Simulation summary

Calculations on CdSiCl6 [R-3] with MS2 yield a formation energy per atom of -0.99 eV atom⁻¹.

With RPA@r²SCAN, we obtain for Ga4AlPN6 [R3] a formation energy per atom of -0.51 eV atom⁻¹.

With SevenNet-0 (machine-learned potential), we obtain for Au3AgIn3Sb2 [C2221] a formation energy per atom of -0.14 eV atom⁻¹.

Calculations on TaWMo4RuIr [Pmm2] with GGA-PBEsol yield a formation energy per atom of -0.08 eV atom⁻¹.

Calculations on CaAl2S4 [I422] with GGA-PBEsol yield a formation energy per atom of -1.40 eV atom⁻¹.

With LDA, we obtain for SnW2O8 [P-3m1] (remark: doubtful: it includes the strain energy of another functional's geometry) a formation energy per atom of -2.25 eV atom⁻¹.

With RPA@r²SCAN, we obtain for NaAlSnPbO6 [R3] a formation energy per atom of -1.98 eV atom⁻¹.

Calculations on AlGaO3 [C2/c] with SevenNet-l3i5 (machine-learned potential) yield a formation energy per atom of -2.44 eV atom⁻¹.

Calculations on TaMo2W3Al2 [C2] with AM05 (remark: doubtful: it includes the strain energy of another functional's geometry) yield a formation energy per atom of -0.16 eV atom⁻¹.

Calculations on NbAu4 [I4/mmm] with r²SCAN yield a formation energy per atom of -0.10 eV atom⁻¹.

With OFR2, we obtain for Ru3Pt2Ni [P3m1] (remark: doubtful: it includes the strain energy of another functional's geometry) a formation energy per atom of 0.07 eV atom⁻¹.

With GGA-PBEsol, we obtain for K3NbSe2Te2 [Fmm2] a formation energy per atom of -0.90 eV atom⁻¹.